r2SCAN+rVV10 gives anatase TiO2 (112) (bulk I41/amd, free-standing slab, 3 cation layers) (unpassivated) (remark: not checked against measurements) a surface stress along the cell's 5.34 Å edge (positive if tensile) of -1.35 N/m, a surface stress perpendicular to the cell's 5.34 Å edge (positive if tensile) of -0.13 N/m and a magnitude of the shear surface stress along the cell's 5.34 Å edge of 0.00 N/m.